First-principles data

otherwise adsorbate-free GaN(10-10) slab with an applied in-plane strain of +3.0%, reaction H* + H* → H2(g) (recombinative desorption) at two bonded surface atoms (Ga-H and N-H), in-plane supercell area 1.40 nm² by r2SCAN+rVV10 => Bader net atomic charge on the reacting Ga atom, transition state 1.62 e, Bader net atomic charge on the reacting N atom, transition state -1.59 e